{"formula": "cubic Cr3Si (100)/hexagonal Nb4AlC3 (0001), coincidence cell 2", "xc": "r2SCAN+rVV10", "ideal work of separation (W_sep) [J/m²]": 4.66, "shortest nearest-neighbor distance across the interface [Å]": 2.52, "interfacial contact potential [eV]": 0.0545}
{"formula": "tetragonal Zr2Ni (101)/hexagonal MoP (10-10), coincidence cell 3", "xc": "r2SCAN+rVV10", "ideal work of separation (W_sep) [J/m²]": 3.95, "shortest nearest-neighbor distance across the interface [Å]": 2.19, "interfacial contact potential [eV]": -1.82}
{"formula": "tetragonal Ti4O5 (001)/W (100) (Im-3m)", "xc": "r2SCAN+rVV10", "ideal work of separation (W_sep) [J/m²]": 4.21, "shortest nearest-neighbor distance across the interface [Å]": 2.11, "interfacial contact potential [eV]": -2.17}
{"formula": "tetragonal BaCu2O2 (001)/cubic CdS (100)", "xc": "r2SCAN+rVV10", "ideal work of separation (W_sep) [J/m²]": 1.36, "shortest nearest-neighbor distance across the interface [Å]": 2.09, "interface dipole [eV]": -1.46}